Within PBEsol+U, Mg2CdZnO4 [P-42m] is found to have a static dielectric constant κ of 7.9.